DFT results

bare AlN(10-10), ordered monolayer of the phosphonic acid C11H26NO3P (R-PO(OH)2 → RPO3H* + H*, R = 11-aminoundecyl, H* on a surface anion), 2.59 molecules per nm², 2 per cell | rev-vdW-DF2 (remark: this kind of calculation missed its lab check; such changes were mostly too negative; protons moved, so the layer isn't quite the equation's product) | work function shift relative to the uncoated surface, from the vacuum potential step in the absence of band bending 0.83 eV